Calculated properties

The band of the Si-O stretch of O bonded to Hf and Si (mixed with the Hf-O stretch of O bonded to Hf and Si; one mode per cell) at the reacting site after the step O-H* + Hf(MeCp)2Me(OMe) → O-Hf(MeCp)Me(OMe)* + MeCpH on α-cristobalite SiO2(101) with 4.9 single silanols per nm² (1.6 nm² cell) was studied in PBEsol (remark: not checked against measurements; the product may have lower forms), where its IR intensity per cell with the field normal to the surface equals 420 km/mol.

The band of the bend of OH bonded to two Al (mixed with the bend of OH bonded to two Al and Ru; the lower in wavenumber of 2 such; one mode per cell) at the reacting site after the step O-H* + RuCp2 → O-Ru(C5H5)* + CpH on hydroxyl-terminated α-Al2O3(0001) (15.3 μ-OH/nm²) (1.4 nm² cell) was studied in rev-vdW-DF2 (remark: not checked against measurements; the product may have lower forms; less sure, as it couples to atoms that were held), where its IR intensity per cell with the field normal to the surface equals 6.4 km/mol.